{"compound": "amorphous indium zinc oxide with an atomic In:Zn ratio of 1:5", "system": "Zn atom (bonded to 4 O; 3.97 Å from the defect) at an O vacancy (charge 0; the missing O was bonded to 4 Zn; nearest metals Zn at 1.7 Å, Zn at 1.7 Å, Zn at 1.8 Å, Zn at 2.4 Å and Zn at 3.2 Å)", "method": "r2SCAN", "remark": "such values missed their lab check; a learned potential made the glass", "nuclear quadrupole coupling constant C_Q of ⁶⁷Zn [MHz]": 17.9, "η (EFG)": 0.41}